DFT results

h-BN-like AlN with 8.33% Lu substitution on the cation sublattice, layers constrained to be planar, wz (0001) in-plane lattice, ε∥ = +2%, 1 SQS, Al₄₄Lu₄N₄₈; r2SCAN+rVV10; effective coordination number of Al: 3.9; mean bond length of Al: 1.880 Å; effective coordination number of Lu: 4.7; mean bond length of Lu: 2.123 Å; effective coordination number of N: 3.8; mean bond length of N: 1.890 Å
wurtzite AlN:Sc with 25% cation substitution and Sc columns running along the c axis, Al₃₆Sc₁₂N₄₈ cell at its equilibrium lattice parameters; r2SCAN+rVV10; effective coordination number of Al: 4.0; mean bond length of Al: 1.900 Å; effective coordination number of Sc: 4.0; mean bond length of Sc: 2.075 Å; effective coordination number of N: 3.8; mean bond length of N: 1.929 Å
nonpolar orthorhombic Pbcn HfO₂ co-doped with 12.5 cat.% Al and 6.25 cat.% Ce and charge-compensated by vacancies on 3.12% of the oxygen sites, fully relaxed, single Hf₂₆Al₄Ce₂O₆₂ SQS; r2SCAN+rVV10; effective coordination number of Al: 5.0; mean bond length of Al: 1.890 Å; effective coordination number of Hf: 5.7; mean bond length of Hf: 2.074 Å; effective coordination number of Ce: 6.2; mean bond length of Ce: 2.269 Å
monoclinic (P21/c) HfO2 with Al on 6.25% of the cation sites and compensating vacancies on 1.56% of the O sites, clamped to the polar phase's (111) plane at +2% biaxial strain, in its own lowest orientation, one quasi-random Hf30Al2O63 cell; r2SCAN+rVV10; effective coordination number of Al: 5.4; mean bond length of Al: 1.947 Å; effective coordination number of Hf: 6.6; mean bond length of Hf: 2.117 Å; effective coordination number of O: 3.3; mean bond length of O: 2.104 Å
B3-type Al₀.₈₃Sc₀.₁₇N with Gd at 8.33% cation-site occupancy, fully relaxed, single Al₃₆Sc₈Gd₄N₄₈ SQS; r2SCAN+rVV10; effective coordination number of Al: 4.0; mean bond length of Al: 1.911 Å; effective coordination number of Sc: 4.0; mean bond length of Sc: 2.072 Å; effective coordination number of Gd: 4.0; mean bond length of Gd: 2.225 Å
zinc blende Al0.75Sc0.25N with Mg on 4.17% of the cation sites and O on 4.17% of the anion sites, stress-free, one quasi-random Al34Sc12Mg2N46O2 cell; r2SCAN+rVV10; effective coordination number of Al: 4.0; mean bond length of Al: 1.906 Å; effective coordination number of Sc: 4.0; mean bond length of Sc: 2.061 Å; effective coordination number of Mg: 4.0; mean bond length of Mg: 2.038 Å
layered hexagonal (held flat) AlN with Hf on 8.33% of the cation sites and C on 8.33% of the anion sites, stress-free, one quasi-random Al44Hf4C4N44 cell; r2SCAN+rVV10; effective coordination number of Al: 4.5; mean bond length of Al: 1.958 Å; effective coordination number of Hf: 4.8; mean bond length of Hf: 2.099 Å; effective coordination number of N: 4.5; mean bond length of N: 1.964 Å
tetragonal (P42/nmc) Hf0.5Zr0.5O2 with Al on 6.25% of the cation sites and compensating vacancies on 1.56% of the O sites, clamped to the polar phase's (111) plane at 0% biaxial strain, in its own lowest orientation, one quasi-random Hf15Zr15Al2O63 cell; r2SCAN+rVV10 (remark: the tetragonal cell is distorted, and is tetragonal only on average); effective coordination number of Al: 4.0; mean bond length of Al: 1.810 Å; effective coordination number of Hf: 6.2; mean bond length of Hf: 2.118 Å; effective coordination number of Zr: 6.6; mean bond length of Zr: 2.152 Å
antipolar Pbca Hf₀.₅Zr₀.₅O₂ co-doped with 3.12% Al on the cation sublattice and 1.56% F on the anion sublattice, fully relaxed, single Zr₁₆Hf₁₅AlO₆₃F SQS; r2SCAN+rVV10; effective coordination number of Al: 4.8; mean bond length of Al: 1.933 Å; effective coordination number of Hf: 6.8; mean bond length of Hf: 2.135 Å; effective coordination number of Zr: 6.8; mean bond length of Zr: 2.145 Å
non-polar orthorhombic (Pbcn) HfO2 with Al on 3.12% of the cation sites, Gd on 3.12% of the cation sites and compensating vacancies on 1.56% of the O sites, stress-free, one quasi-random Hf30AlGdO63 cell; r2SCAN+rVV10; effective coordination number of Al: 4.9; mean bond length of Al: 1.871 Å; effective coordination number of Hf: 5.8; mean bond length of Hf: 2.079 Å; effective coordination number of Gd: 6.1; mean bond length of Gd: 2.284 Å
AlN with dual cation substitution by Sr (4.17%) and Sn (4.17%) in the layered-hexagonal (h-BN-type) phase, layers held planar, fully relaxed, single Al₄₄Sr₂Sn₂N₄₈ SQS; r2SCAN+rVV10; effective coordination number of Al: 4.5; mean bond length of Al: 1.951 Å; effective coordination number of Sr: 5.0; mean bond length of Sr: 2.305 Å; effective coordination number of Sn: 4.8; mean bond length of Sn: 2.091 Å
layered hexagonal (held flat) Al0.75Sc0.25N with Ga on 16.7% of the cation sites, clamped to the wurtzite phase's (0001) plane at +1% biaxial strain, one quasi-random Al28Sc12Ga8N48 cell; r2SCAN+rVV10; effective coordination number of Al: 3.6; mean bond length of Al: 1.868 Å; effective coordination number of Ga: 3.4; mean bond length of Ga: 1.893 Å; effective coordination number of Sc: 4.4; mean bond length of Sc: 2.054 Å